Calculated properties

CaTi4Rh5 (P4/mmm, tetragonal) by r2SCAN -> mean formation energy of a set of vacancies 0.91 eV